DFT results

crystal & space group & case & method & remark & result \\
\hline
gas-phase dissociation Si(CH2tBu)F3 → SiF3 + CH2tBu & - & - & PBE0-D3(BJ)//ωB97X-D3(BJ) & not checked against measurements & D_0 4.07 eV \\
aqueous conversion of [Hf(NH3)(OH)2(H2O)5]²⁺ (dodecahedral, singlet) to [Hf(NH3)(OH)2(H2O)3]²⁺ (octahedral, singlet) & - & mass-balanced with liquid-phase water & PBE0-D3(BJ)/SMD//B3LYP-D4 with no outer waters & not checked against measurements & change in standard Gibbs free energy at 25 °C -19.2 kJ mol⁻¹ \\
tetragonal (P4mm) PbTiO$_3$(001) sandwiched between SrO-terminated SrRuO$_3$(001) electrodes under short-circuit conditions & - & single-domain TiO$_2$-terminated slab, 21 cation layers thick, cubic perovskite SrRuO$_3$ constrained to the slab's in-plane lattice, abrupt contacts & TASK on r2SCAN+rVV10 geometries & the same calculation in r2SCAN+rVV10 missed its lab check; sensitive to spin; carriers spilled into the film in r2SCAN+rVV10, so barriers and fields reflect a pinned band edge, not the interface; includes any change in the interface's bonding & electron barrier with polarization pointing away from the electrode minus that with it pointing toward the electrode 1.97 eV \\
a free-standing (100) film of 2 cation layers cut from polar orthorhombic (Pca21) HfO2 & - & polar axis c, with 2 H2O taken up on each face per 25 Å² cell & r2SCAN+rVV10 & the same calculation in HSE06 missed its lab check; sensitive to the arrangement of H; the k-mesh can miss a band edge & mean bulk-based ionization potential (IP) of the top and bottom surfaces 6.10 eV \\
amorphous Ta2O5 with 4.7 OH per nm², carrying the product of O-H* + Ru(dmbd)(CO)3 → O-Ru(CO)3(dmbd·H)* & - & reaction Ru(CO)3(dmbd·H)* + H2 → RuH(CO)3(dmbd·H)* + H* (with that H on an atom that held the fragment), simulation cell cross-section 1.27 nm² & optB88-vdW//r2SCAN+rVV10 & not checked against measurements; a product has no bond to the surface, and might desorb; one patch of a glass that a learned potential made; other bonds change too; the precursor's own reaction is doubtful; the slab has a lower form & adsorbed-product state energy with respect to the isolated reactants -0.06 eV \\
t-phase (P42/nmc) Hf$_{0.5}$Zr$_{0.5}$O$_2$ with Ge dopants on 6.25% of cation sites and non-charge-compensating vacancies on 1.56% of O sites & - & fully relaxed, single Hf$_{15}$Zr$_{15}$Ge$_2$O$_{63}$ SQS & r2SCAN+rVV10 & this method missed its lab check; the tetragonal cell is distorted, and is tetragonal only on average & E − E_Pca2_1 1.8 meV per formula unit \\
reaction Ir(C2H4)(Cp)* → Ir(Cp)* + C2H4* on Al/Ir-terminated IrAl(110) & - & - & rev-vdW-DF2 & this method missed its lab check & forward activation barrier from the adsorbed reactant 1.27 eV \\
Al(CH3CH(CH2)CH3)3 adsorbed on Al/Ni-terminated NiAl(110) precovered with 1.8 (Cp) per nm² & - & 1.64 nm² cell & r2SCAN+rVV10//rev-vdW-DF2 & the same calculation in rev-vdW-DF2 missed its lab check on clean surfaces; an adsorbed state may be short-lived; it binds differently on the clean surface & ΔE$_{ads}$ relative to the clean surface (positive = weaker adsorption) 0.25 eV \\
SrTiO$_3$ perovskite & - & stress-free, space group Cc, pseudocubic axes a ≤ b ≤ c & r2SCAN+rVV10 & not checked against measurements; functionals disagree on whether it's polar; the soft mode is very sensitive to the pseudopotentials; the cell is polar, so this may be a frozen ferroelectric's response; its symmetry isn't settled; omits the quantum motion that keeps real SrTiO3 non-polar & formal-charge ionic polarization 8.6 μC/cm2 \\
OH-terminated amorphous Al$_2$O$_3$ (7.2 OH nm⁻²) & - & reaction [C6H6N]* + Mo(MeCp)(CO)2(NO) → [C6H6N]Mo(MeCp)(CO)(NO)* + CO (Mo(MeCp)(CO)2(NO) = dicarbonyl(methylcyclopentadienyl)(nitrosyl)molybdenum) at a full inhibitor layer of aniline (bound by aniline + OH* → C6H6N* + H2O; 4.5 per nm²), less one molecule per cell,, simulation cell cross-section 1.11 nm² & r2SCAN+rVV10 & an unconfirmed saddle; one patch of a glass that a learned potential made; the slab has a lower form & partial charge of the reacting N atom at the transition state from Bader analysis -1.46 e; partial charge of the reacting Mo atom at the transition state from Bader analysis 1.61 e; partial charge of the reacting C atom at the transition state from Bader analysis 1.01 e \\
bare RuAl(110) & - & C atom (bonded to 2 H, N and C; C-N 1.43 Å, C-C 1.51 Å) of intact adsorbed SiH3(NEt2), coverage 1.00 per nm² & r2SCAN ΔSCF on r2SCAN+rVV10 geometries & its lab check passed, but had no case like this; at best metastable, as a reacted form is lower & carbon 1s electron binding energy below the Fermi level after calibration against a single experimental peak 285.38 eV \\
ScAl$_3$ & Pm-3m, No. 221 & copper substitutional on aluminum & optB86b-vdW on r2SCAN geometries & not checked against measurements & dissolution energy of Cu with elemental bulk Cu and Al as reference states 0.05 eV \\
outward diffusion of C at the stepped Mo(321) surface & - & 1.8 C atoms/nm², from its most stable site up to 2.15 Å deep to that on the surface & BEEF-vdW + harmonic transition-state theory on rescaled rev-vdW-DF2 geometries and vibrations & - & log₁₀[k(200 °C)/s⁻¹] 3.1; log₁₀[k(300 °C)/s⁻¹] 4.9; log₁₀[k(400 °C)/s⁻¹] 6.1 \\
two-atom system of uncharged Te and W in free space & - & lowest state found, positive when the dipole vector (− to +) points toward W & scalar-relativistic r2SCAN & - & dipole moment with the atoms 1.5 Å apart -0.29 D; dipole moment with the atoms 1.6 Å apart 0.63 D; dipole moment with the atoms 1.8 Å apart 1.00 D; dipole moment with the atoms 2 Å apart 1.18 D; dipole moment with the atoms 2.2 Å apart 2.58 D; dipole moment with the atoms 2.4 Å apart 3.17 D \\
Ca/Zr co-substituted wurtzite AlN with cation-site fractions of 16.7% Ca and 16.7% Zr & - & cell relaxed to zero stress, single Al$_{32}$Ca$_8$Zr$_8$N$_{48}$ SQS, all units switched together via the layered hexagonal phase & HSE06 on r2SCAN+rVV10 geometries & not checked against measurements & energy barrier for polarization reversal 163.6 meV per formula unit \\
ZrClBr$_2$⁺ + Br + 2e⁻ channel in electron ionization of gaseous ZrClBr$_3$ & - & - & ωB97M-V//ωB97X-D3(BJ) & not checked against measurements & 0 K thermochemical threshold energy 11.86 eV \\